First-principles data

hexagonal SbVSe4 in No. 194; vdW-DF-C09 (remark: doubtful: it includes the strain energy of another functional's geometry); enthalpy of formation -0.3 eV per atom
K2Li2OI2 in I4/mmm; PBEsol+D3; volume per atom 27 Å³/atom
ZrGe2SiO8 in Pmmm; PBE; volume per atom 10 Å³/atom
trigonal zirconium(IV) molybdate (ZrMo2O8) in No. 164; PBE+D3(BJ) (remark: without LO-TO splitting); highest phonon wavenumber at q = 0 (without LO–TO splitting) 986 cm-1
ScAlN2 in P3m1, +1.2% uniaxial strain along [11-20]; PBE (remark: without LO-TO splitting); highest phonon wavenumber at q = 0 (without LO–TO splitting) 652 cm-1
InSbSeTe2, free-standing 2D crystal, in-plane strain: +0.5%, biaxial; PBE (remark: doubtful); E_vac − E_CBM 4.8 eV
ZrNbSi2 in Pmmm, at 7.5 GPa; r2SCAN; calculated band gap 0.0 eV
Ga4As3P in Cm, -1% biaxial strain in the (001) plane; LDA; harmonic mean of the directional hole effective masses 0.136 m₀; strain energy 2.069 meV/atom; avg. in-plane stress (+ = tension) -1.552 GPa
monoclinic Nb4AsP3 in No. 5, ε_[010] = +1%, uniaxial; PBEsol; strain energy 0.959 meV/atom; stress along the uniaxial loading direction (positive for tension) 1.994 GPa
CaTa2Pb2 in P4/nmm; PBEsol; enthalpy of formation 0.6 eV per atom
orthorhombic intermetallic Ag5CdPb2 in No. 25; PET-OMAD-S (machine-learned potential); shear modulus (VRH average) 17.79 GPa; polycrystalline Young's modulus (Hill) 48.98 GPa
tetragonal Ba2ZrTiO6 (barium zirconium titanium oxide) in No. 123, under an applied pressure of 4 GPa; HSE06; calculated lowest direct band-gap energy E_dir 3.825 eV
monoclinic SnSSe in No. 10, ε_[001] = +1%, uniaxial; PBE+D3; volume per atom 25 Å³/atom
cubic copper dichloride (CuCl2) in No. 225; GFN1-xTB (tight binding) (remark: doubtful: the reference from which the result counts may be unsound); total energy with respect to the P21/c structure 319.0 meV/atom
NaCl-type sodium iodide, under an applied pressure of 1.5 GPa; r2SCAN; m.p. 1187 K [measured: NaI (Fm-3m): melting point = 661 °C (crystal containing minor NaI dihydrate, differential thermal analysis)]
rammelsbergite (nickel diarsenide), ε_[010] = +2.4%, uniaxial; PET-OMat-S (machine-learned potential); lowest optical-branch frequency at the BZ center (negative for an imaginary mode) 122.3 cm-1